At the scalar-relativistic CCSD(T) level, a single gas-phase pair of neutral La and W atoms (lowest electronic state found, classical scattering by the repulsive part of the potential, by centre-of-mass energy) (remark: not checked against measurements; less sure, as one determinant describes the pair poorly) shows a diffusion cross section at 300 eV of 3.72 Å² and a diffusion cross section at 1000 eV of 2.18 Å². At the scalar-relativistic r2SCAN level, a single gas-phase pair of neutral As and Pt atoms (lowest electronic state found, classical scattering by the repulsive part of the potential, by centre-of-mass energy) (remark: not checked against measurements) shows a diffusion cross section at 100 eV of 4.69 Å², a diffusion cross section at 300 eV of 3.12 Å², a diffusion cross section at 1000 eV of 1.77 Å² and a diffusion cross section at 3000 eV of 0.984 Å². At the scalar-relativistic r2SCAN level, a single gas-phase pair of neutral Rh and Ta atoms (lowest electronic state found, classical scattering by the repulsive part of the potential, by centre-of-mass energy) (remark: not checked against measurements) shows a diffusion cross section at 100 eV of 4.70 Å², a diffusion cross section at 300 eV of 3.21 Å², a diffusion cross section at 1000 eV of 1.93 Å² and a diffusion cross section at 3000 eV of 1.09 Å². According to scalar-relativistic MP2, a single gas-phase pair of neutral F and V atoms (lowest electronic state found, classical scattering by the repulsive part of the potential, by centre-of-mass energy) (remark: not checked against measurements; less sure, as one determinant describes the pair poorly) has a diffusion cross section at 3000 eV of 0.260 Å².